Simulation summary

Boltzmann equation in PET-MAD (on a structure that the potential relaxed and DFT didn't) gives CaCN2 in R-3m (temperature: 300) a MLIP-BTE ⟨κ_lat⟩ at 300 K of 13.40 W/(m K), a lattice thermal conductivity (LTC) along the highest-LTC direction, MLFF-based BTE, 300 K of 14.00 W/(m K), a lattice thermal conductivity along the least conductive direction at 300 K (BTE, machine-learned potential) of 13.1 W/(m K), a ratio of largest to smallest principal lattice thermal conductivity at 300 K from the phonon Boltzmann equation with a machine-learnt potential of 1.07, an isotropic average of κ_l at 300 K in the absence of isotopic disorder (MLFF-based Boltzmann transport calculation) of 13.60 W/(m K) and an average phonon broadening relative to mode frequency at 300 K from the BTE with a machine-learning force field of 1.8 %.
Boltzmann equation in PET-MAD, on a structure that the potential relaxed and DFT didn't gives GaAsO₃ in Pnma, orthorhombic (temperature: 300) a MLIP-BTE ⟨κ_lat⟩ at 300 K of 5.45 W/(m K), a lattice thermal conductivity (LTC) along the highest-LTC direction, MLFF-based BTE, 300 K of 6.00 W/(m K), a lattice thermal conductivity along the least conductive direction at 300 K (BTE, machine-learned potential) of 5.01 W/(m K), a ratio of largest to smallest principal lattice thermal conductivity at 300 K from the phonon Boltzmann equation with a machine-learnt potential of 1.20, an isotropic average of κ_l at 300 K in the absence of isotopic disorder (MLFF-based Boltzmann transport calculation) of 5.47 W/(m K) and an average phonon broadening relative to mode frequency at 300 K from the BTE with a machine-learning force field of 2.8 %.
Boltzmann equation in PET-MAD, on a structure that the potential relaxed and DFT didn't predicts that RbAgHg3O4 in P-42m (temperature: 300) has a MLIP-BTE ⟨κ_lat⟩ at 300 K of 0.57 W/(m K), a lattice thermal conductivity (LTC) along the highest-LTC direction, MLFF-based BTE, 300 K of 0.58 W/(m K), a lattice thermal conductivity along the least conductive direction at 300 K (BTE, machine-learned potential) of 0.54 W/(m K), a ratio of largest to smallest principal lattice thermal conductivity at 300 K from the phonon Boltzmann equation with a machine-learnt potential of 1.07, an isotropic average of κ_l at 300 K in the absence of isotopic disorder (MLFF-based Boltzmann transport calculation) of 0.57 W/(m K) and an average phonon broadening relative to mode frequency at 300 K from the BTE with a machine-learning force field of 5.3 %.
Boltzmann equation in PET-MAD, on a structure that the potential relaxed and DFT didn't gives HgBa₂As₂ in Ibam, orthorhombic (temperature: 300) a MLIP-BTE ⟨κ_lat⟩ at 300 K of 0.59 W/(m K), a lattice thermal conductivity (LTC) along the highest-LTC direction, MLFF-based BTE, 300 K of 0.64 W/(m K), a lattice thermal conductivity along the least conductive direction at 300 K (BTE, machine-learned potential) of 0.55 W/(m K), a ratio of largest to smallest principal lattice thermal conductivity at 300 K from the phonon Boltzmann equation with a machine-learnt potential of 1.17, an isotropic average of κ_l at 300 K in the absence of isotopic disorder (MLFF-based Boltzmann transport calculation) of 0.59 W/(m K) and an average phonon broadening relative to mode frequency at 300 K from the BTE with a machine-learning force field of 5.9 %.
Boltzmann equation in PET-MAD, on a structure that the potential relaxed and DFT didn't predicts that LaGaGeI in R-3m (temperature: 300) has a MLIP-BTE ⟨κ_lat⟩ at 300 K of 4.06 W/(m K), an isotropic average of κ_l at 300 K in the absence of isotopic disorder (MLFF-based Boltzmann transport calculation) of 4.09 W/(m K), an average phonon broadening relative to mode frequency at 300 K from the BTE with a machine-learning force field of 1.2 %, a fractional contribution of the wave-like channel to κ_ph at T = 300 K from the BTE using a machine-learning potential (MLP) of 1 % and a mean free path above which phonons carry half of the heat at 300 K (Boltzmann transport, machine-learned potential) of 55.2 nm.
Boltzmann equation in PET-MAD, on a structure that the potential relaxed and DFT didn't gives W₂TaNaS₆ in P6̄2m, hexagonal (temperature: 300) a MLIP-BTE ⟨κ_lat⟩ at 300 K of 11.59 W/(m K), a lattice thermal conductivity (LTC) along the highest-LTC direction, MLFF-based BTE, 300 K of 16.90 W/(m K), a lattice thermal conductivity along the least conductive direction at 300 K (BTE, machine-learned potential) of 0.97 W/(m K), a ratio of largest to smallest principal lattice thermal conductivity at 300 K from the phonon Boltzmann equation with a machine-learnt potential of 17.43, an isotropic average of κ_l at 300 K in the absence of isotopic disorder (MLFF-based Boltzmann transport calculation) of 11.89 W/(m K) and an average phonon broadening relative to mode frequency at 300 K from the BTE with a machine-learning force field of 0.7 %.
Boltzmann equation in PET-MAD, on a structure that the potential relaxed and DFT didn't gives SnPbKCs in C2/c, monoclinic (temperature: 300) a MLIP-BTE ⟨κ_lat⟩ at 300 K of 0.20 W/(m K), a lattice thermal conductivity (LTC) along the highest-LTC direction, MLFF-based BTE, 300 K of 0.21 W/(m K), a lattice thermal conductivity along the least conductive direction at 300 K (BTE, machine-learned potential) of 0.19 W/(m K), a ratio of largest to smallest principal lattice thermal conductivity at 300 K from the phonon Boltzmann equation with a machine-learnt potential of 1.12, an isotropic average of κ_l at 300 K in the absence of isotopic disorder (MLFF-based Boltzmann transport calculation) of 0.20 W/(m K) and an average phonon broadening relative to mode frequency at 300 K from the BTE with a machine-learning force field of 6.0 %.
Boltzmann equation in PET-MAD, on a structure that the potential relaxed and DFT didn't predicts that BeCa₂As₂ in Ibam, orthorhombic (temperature: 300, grain: 50) has a MLIP-BTE ⟨κ_lat⟩ at 300 K of 4.17 W/(m K), a lattice thermal conductivity (LTC) along the highest-LTC direction, MLFF-based BTE, 300 K of 4.49 W/(m K), a lattice thermal conductivity along the least conductive direction at 300 K (BTE, machine-learned potential) of 3.60 W/(m K), a ratio of largest to smallest principal lattice thermal conductivity at 300 K from the phonon Boltzmann equation with a machine-learnt potential of 1.25, an isotropic average of κ_l at 300 K in the absence of isotopic disorder (MLFF-based Boltzmann transport calculation) of 4.22 W/(m K) and an average phonon broadening relative to mode frequency at 300 K from the BTE with a machine-learning force field of 1.0 %.
Boltzmann equation in PET-MAD, on a structure that the potential relaxed and DFT didn't predicts that Zn2SbI in Pna21 (temperature: 300) has a MLIP-BTE ⟨κ_lat⟩ at 300 K of 0.63 W/(m K), a lattice thermal conductivity (LTC) along the highest-LTC direction, MLFF-based BTE, 300 K of 0.72 W/(m K), a lattice thermal conductivity along the least conductive direction at 300 K (BTE, machine-learned potential) of 0.58 W/(m K), a ratio of largest to smallest principal lattice thermal conductivity at 300 K from the phonon Boltzmann equation with a machine-learnt potential of 1.24, an isotropic average of κ_l at 300 K in the absence of isotopic disorder (MLFF-based Boltzmann transport calculation) of 0.64 W/(m K) and an average phonon broadening relative to mode frequency at 300 K from the BTE with a machine-learning force field of 7.3 %.
Boltzmann equation in PET-MAD, on a structure that the potential relaxed and DFT didn't gives thorium nitride fluoride (ThNF) in F4̄3m, cubic (temperature: 300) a MLIP-BTE ⟨κ_lat⟩ at 300 K of 8.06 W/(m K), a lattice thermal conductivity (LTC) along the highest-LTC direction, MLFF-based BTE, 300 K of 8.06 W/(m K), a lattice thermal conductivity along the least conductive direction at 300 K (BTE, machine-learned potential) of 8.06 W/(m K), a ratio of largest to smallest principal lattice thermal conductivity at 300 K from the phonon Boltzmann equation with a machine-learnt potential of 1.00, an isotropic average of κ_l at 300 K in the absence of isotopic disorder (MLFF-based Boltzmann transport calculation) of 8.06 W/(m K) and an average phonon broadening relative to mode frequency at 300 K from the BTE with a machine-learning force field of 3.6 %.
Boltzmann equation in PET-MAD, on a structure that the potential relaxed and DFT didn't gives Ba₂Al₂Ge₂WO₁₂ in P312, trigonal (temperature: 300) a MLIP-BTE ⟨κ_lat⟩ at 300 K of 3.46 W/(m K), an isotropic average of κ_l at 300 K in the absence of isotopic disorder (MLFF-based Boltzmann transport calculation) of 3.50 W/(m K), an average phonon broadening relative to mode frequency at 300 K from the BTE with a machine-learning force field of 2.4 %, a fractional contribution of the wave-like channel to κ_ph at T = 300 K from the BTE using a machine-learning potential (MLP) of 12 %, a Γ_4ph/Γ_total of heat-carrying modes (300 K, BTE, ML potential) of 6 % and a mean free path above which phonons carry half of the heat at 300 K (Boltzmann transport, machine-learned potential) of 10.0 nm.
Boltzmann equation in PET-OMat, on a structure that the potential relaxed and DFT didn't gives CuTbTe₂ in P2₁/c, monoclinic (temperature: 300) a MLIP-BTE ⟨κ_lat⟩ at 300 K of 0.95 W/(m K), a lattice thermal conductivity (LTC) along the highest-LTC direction, MLFF-based BTE, 300 K of 1.25 W/(m K), a lattice thermal conductivity along the least conductive direction at 300 K (BTE, machine-learned potential) of 0.72 W/(m K), a ratio of largest to smallest principal lattice thermal conductivity at 300 K from the phonon Boltzmann equation with a machine-learnt potential of 1.73, an isotropic average of κ_l at 300 K in the absence of isotopic disorder (MLFF-based Boltzmann transport calculation) of 0.95 W/(m K) and an average phonon broadening relative to mode frequency at 300 K from the BTE with a machine-learning force field of 4.5 %.
Boltzmann equation in PET-MAD, on a structure that the potential relaxed and DFT didn't gives In₂BaTe₄ in Cccm, orthorhombic (temperature: 300) a MLIP-BTE ⟨κ_lat⟩ at 300 K of 1.21 W/(m K), a lattice thermal conductivity (LTC) along the highest-LTC direction, MLFF-based BTE, 300 K of 1.62 W/(m K), a lattice thermal conductivity along the least conductive direction at 300 K (BTE, machine-learned potential) of 1.01 W/(m K), a ratio of largest to smallest principal lattice thermal conductivity at 300 K from the phonon Boltzmann equation with a machine-learnt potential of 1.60, an isotropic average of κ_l at 300 K in the absence of isotopic disorder (MLFF-based Boltzmann transport calculation) of 1.22 W/(m K) and an average phonon broadening relative to mode frequency at 300 K from the BTE with a machine-learning force field of 1.9 %.
Boltzmann equation in PET-OMat, on a structure that the potential relaxed and DFT didn't gives Cu₂SmLi₄As₃ in R3m, rhombohedral (temperature: 300) a MLIP-BTE ⟨κ_lat⟩ at 300 K of 2.43 W/(m K), a lattice thermal conductivity (LTC) along the highest-LTC direction, MLFF-based BTE, 300 K of 3.14 W/(m K), a lattice thermal conductivity along the least conductive direction at 300 K (BTE, machine-learned potential) of 1.00 W/(m K), a ratio of largest to smallest principal lattice thermal conductivity at 300 K from the phonon Boltzmann equation with a machine-learnt potential of 3.14, an isotropic average of κ_l at 300 K in the absence of isotopic disorder (MLFF-based Boltzmann transport calculation) of 2.46 W/(m K) and an average phonon broadening relative to mode frequency at 300 K from the BTE with a machine-learning force field of 3.0 %.
Boltzmann equation in PET-MAD, on a structure that the potential relaxed and DFT didn't gives Cd₃Cs₂Te₄ in Ibam, orthorhombic (temperature: 300) a MLIP-BTE ⟨κ_lat⟩ at 300 K of 0.42 W/(m K), a lattice thermal conductivity (LTC) along the highest-LTC direction, MLFF-based BTE, 300 K of 0.47 W/(m K), a lattice thermal conductivity along the least conductive direction at 300 K (BTE, machine-learned potential) of 0.33 W/(m K), a ratio of largest to smallest principal lattice thermal conductivity at 300 K from the phonon Boltzmann equation with a machine-learnt potential of 1.41, an isotropic average of κ_l at 300 K in the absence of isotopic disorder (MLFF-based Boltzmann transport calculation) of 0.42 W/(m K) and an average phonon broadening relative to mode frequency at 300 K from the BTE with a machine-learning force field of 4.6 %.
Boltzmann equation in PET-MAD, on a structure that the potential relaxed and DFT didn't predicts that Na3Bi5In4O18 in P3 (temperature: 300) has a MLIP-BTE ⟨κ_lat⟩ at 300 K of 0.99 W/(m K), a lattice thermal conductivity (LTC) along the highest-LTC direction, MLFF-based BTE, 300 K of 1.07 W/(m K), a lattice thermal conductivity along the least conductive direction at 300 K (BTE, machine-learned potential) of 0.83 W/(m K), a ratio of largest to smallest principal lattice thermal conductivity at 300 K from the phonon Boltzmann equation with a machine-learnt potential of 1.29, an isotropic average of κ_l at 300 K in the absence of isotopic disorder (MLFF-based Boltzmann transport calculation) of 0.99 W/(m K) and an average phonon broadening relative to mode frequency at 300 K from the BTE with a machine-learning force field of 6.4 %.